* ZrV2N4 [Cmcm, orthorhombic]: r2SCAN+D3(BJ) volume 9.6 Å³ per atom